Simulation summary

- hafnium dioxide (space group Pca2₁), V_Hf–V_O, ground-state configuration in each charge state: hybrid DFT (HSE06) (remark: the supercell may bias an open shell's anisotropy; not checked against measurements) lowest eigenvalue of the elastic dipole tensor in charge state -3, with the Fermi level at the VBM (positive for lattice expansion) 2.5 eV, intermediate principal component of the defect elastic dipole in charge state -3, Fermi energy at the valence-band maximum, positive for a defect that expands the host 13.3 eV, maximum eigenvalue of the elastic dipole tensor Pij for q = -3 and EF = E_VBM (positive = expansive) 14.9 eV
- 4H-carborundum, B_C–P_C, ground-state configuration in each charge state: DFT (r2SCAN) (remark: not checked against measurements) lowest eigenvalue of the elastic dipole tensor in charge state 0 (positive for lattice expansion) 23.0 eV, middle principal value of the elastic dipole tensor Pij at q = 0 (positive = expands the crystal) 24.3 eV, highest principal component of the elastic dipole tensor, P_max (charge state 0, positive for expansion of the host) 24.4 eV
- wurtzite aluminium nitride (space group P6₃mc), point defect Ca_Al, ground-state configuration in each charge state: hybrid DFT (HSE06) (remark: not checked against measurements) lowest eigenvalue of the elastic dipole tensor in charge state +1, with the Fermi level at the VBM (positive for lattice expansion) 14.1 eV, intermediate principal component of the defect elastic dipole in charge state +1, Fermi energy at the valence-band maximum, positive for a defect that expands the host 14.2 eV, maximum eigenvalue of the elastic dipole tensor Pij for q = +1 and EF = E_VBM (positive = expansive) 20.3 eV
- ordered Hf₀.₅Zr₀.₅O₂ (space group Pc), point defect Brᵢ, atomically ordered alloy, minimum-energy site along the migration pathway: DFT (r2SCAN) (remark: a rival form or path lies close; not checked against measurements) lowest eigenvalue of the elastic dipole tensor in charge state +1, with the Fermi level at the VBM (positive for lattice expansion) 14.5 eV, intermediate principal component of the defect elastic dipole in charge state +1, Fermi energy at the valence-band maximum, positive for a defect that expands the host 28.9 eV, maximum eigenvalue of the elastic dipole tensor Pij for q = +1 and EF = E_VBM (positive = expansive) 32.0 eV
- α-Al2O3 (space group R-3c), N on O's site next to a vacancy of O, in its lowest form at each charge: hybrid DFT (HSE06) (remark: the supercell may bias an open shell's anisotropy; not checked against measurements) lowest eigenvalue of the elastic dipole tensor in charge state 0 (positive for lattice expansion) 1.9 eV, middle principal value of the elastic dipole tensor Pij at q = 0 (positive = expands the crystal) 4.5 eV, highest principal component of the elastic dipole tensor, P_max (charge state 0, positive for expansion of the host) 6.2 eV
- diamond cubic Si (space group Fd-3m), interstitial N, in its lowest form at each charge: hybrid DFT (HSE06) lowest eigenvalue of the elastic dipole tensor in charge state 0 (positive for lattice expansion) -9.0 eV, middle principal value of the elastic dipole tensor Pij at q = 0 (positive = expands the crystal) 4.2 eV, highest principal component of the elastic dipole tensor, P_max (charge state 0, positive for expansion of the host) 12.8 eV
- diamond-cubic germanium (space group Fd3̄m), V_Ge–Oᵢ, ground-state configuration in each charge state: hybrid DFT (HSE06) lowest eigenvalue of the elastic dipole tensor in charge state -1, with the Fermi level at the VBM (positive for lattice expansion) -12.9 eV, intermediate principal component of the defect elastic dipole in charge state -1, Fermi energy at the valence-band maximum, positive for a defect that expands the host -5.3 eV, maximum eigenvalue of the elastic dipole tensor Pij for q = -1 and EF = E_VBM (positive = expansive) 3.0 eV
- carbon (space group Fd3̄m), point defect Geᵢ, in the energetically most favorable arrangement on its migration route: hybrid DFT (HSE06) (remark: a rival form or path lies close; the same calculation in r2SCAN missed its lab check) lowest eigenvalue of the elastic dipole tensor in charge state +2, with the Fermi level at the VBM (positive for lattice expansion) 42.5 eV, intermediate principal component of the defect elastic dipole in charge state +2, Fermi energy at the valence-band maximum, positive for a defect that expands the host 54.4 eV, maximum eigenvalue of the elastic dipole tensor Pij for q = +2 and EF = E_VBM (positive = expansive) 85.7 eV
- wurtzite gallium mononitride (space group P6₃mc), point defect Asᵢ, in the energetically most favorable arrangement on its migration route: DFT-PBEsol (remark: a rival form or path lies close; not checked against measurements) lowest eigenvalue of the elastic dipole tensor in charge state +3, with the Fermi level at the VBM (positive for lattice expansion) 24.7 eV, intermediate principal component of the defect elastic dipole in charge state +3, Fermi energy at the valence-band maximum, positive for a defect that expands the host 27.6 eV, maximum eigenvalue of the elastic dipole tensor Pij for q = +3 and EF = E_VBM (positive = expansive) 28.6 eV
- alpha-cobalt metal, point defect Be_Co: DFT-PBEsol (remark: the same calculation in RPBE missed its lab check) minimum principal component of the elastic dipole tensor (positive = expansive) -3.9 eV, intermediate eigenvalue of the elastic dipole tensor (positive for lattice expansion) -3.9 eV, highest principal component of the elastic dipole tensor, P_max (positive for expansion of the host) -3.8 eV
- β-trisilicon tetranitride, point defect Zn_Si, ground-state configuration in each charge state: DFT (r2SCAN) (remark: not checked against measurements) lowest eigenvalue of the elastic dipole tensor in charge state -2, with the Fermi level at the VBM (positive for lattice expansion) 11.0 eV, intermediate principal component of the defect elastic dipole in charge state -2, Fermi energy at the valence-band maximum, positive for a defect that expands the host 16.4 eV, maximum eigenvalue of the elastic dipole tensor Pij for q = -2 and EF = E_VBM (positive = expansive) 17.0 eV
- theta-CuAl2 (space group I4/mcm), Rh on Al's site: RPBE (remark: not checked against measurements) minimum principal component of the elastic dipole tensor (positive = expansive) -7.5 eV, intermediate eigenvalue of the elastic dipole tensor (positive for lattice expansion) -1.5 eV, highest principal component of the elastic dipole tensor, P_max (positive for expansion of the host) -0.1 eV